Calculated properties

formula & symmetry & case & theory & remark & Hf-177 isotropic HFCC [MHz] & axial part (A∥ − A_iso)/2 of the ¹⁷⁷Hf hyperfine tensor [MHz] \\
\hline
monoclinic HfO2 & P21/c, no. 14 & W at the Hf position neighboring C at the O position (W(Hf)–C(O)), charge +1, spin 1/2, on the O site with 4 Hf at a mean 2.20 Å, about C1 symmetry, nucleus: Hf with 6 O at 2.02 to 2.29 Å and 1 C at 2.33 Å, 2.33 Å from the atom with the most spin & r²SCAN on HSE06 geometries & hardly checked against measurements for such a metal; this charge is never the stable one; the isotropic part lacks core polarization & 15.7 & 3.20 \\